LaY(BO3)2 (space group Pmc21), (101) surface
functional: r2SCAN
surface energy: 1.11 J/m2

tetragonal BaSn2Bi (space group P4/mmm, no. 123), (211) slab
functional: r²SCAN+rVV10
surface energy: 0.44 J/m2

Heusler Ru2HfSn (space group Fm-3m), (111) surface
functional: r2SCAN
surface energy: 2.71 J/m2

tetragonal TlBa4InTa2O12 (space group I4_1/a, no. 88), (121) slab
functional: r2SCAN
surface energy: 1.32 J/m2

cubic Tb4MgNi (space group F-43m, no. 216), (110) slab, non-spin-polarized
functional: r2SCAN
surface energy: 1.14 J/m2

monoclinic SnSi9 (space group Cc, no. 9), (010) slab
functional: r2SCAN
surface energy: 1.49 J/m2

pyrochlore Er2Pt2O7, (110) slab
functional: r2SCAN
surface energy: 2.42 J/m2

tetragonal Zn4Be16Se19 (space group I-4, no. 82), (101) slab
functional: r²SCAN+rVV10
remark: may be polar
surface energy: 0.91 J/m2